Calculated properties

We ran DD-PBE0 on HSE06 geometries on the Y_Hf–F_O pair in monoclinic hafnium oxide in P21/c (charge -1, spin 1/2, on the O site with 3 Hf at a mean 2.08 Å, about C1 symmetry, nucleus: Y with 6 O at 2.15 to 2.33 Å and 1 F at 2.24 Å, part of the defect, 4.22 Å from the atom with the most spin) (remark: hardly checked against measurements for such a metal; the isotropic part lacks core polarization) and found that its ⁸⁹Y isotropic hyperfine coupling constant is 0.05 MHz and its ⁸⁹Y uniaxial hyperfine constant (A∥ − a_iso)/2 is 0.02 MHz. When a Zn_Y center in bixbyite yttrium oxide (charge -2, spin 1/2, on the Y site with 6 O at a mean 2.28 Å, about C1 symmetry, nucleus: Y with 6 O at 2.25 to 2.35 Å, 3.17 Å from the atom with the most spin) is calculated with hybrid DFT (HSE06) (remark: this charge is never the stable one; the isotropic part lacks core polarization), the ⁸⁹Y isotropic hyperfine coupling constant is -21.0 MHz and the ⁸⁹Y uniaxial hyperfine constant (A∥ − a_iso)/2 is -2.28 MHz.